formula; space group; theory; result
NaGaTe₂; I4/mcm; r2SCAN+rVV10; "share of the positive part of the expansion at 300 K that modes with a negative Grüneisen parameter cancel, by r2SCAN 0.00 %; adiabatic warming under pressure at 300 K by r2SCAN with dispersion forces 18 K/GPa"
Mo₄GaAlC₂; P-6m2; DFT (r2SCAN); "share of the positive part of the expansion at 300 K that modes with a negative Grüneisen parameter cancel, by r2SCAN 0.00 %; mean linear thermal expansion at 300 K in the full quasi-harmonic approximation by r2SCAN 7.8 10⁻⁶/K"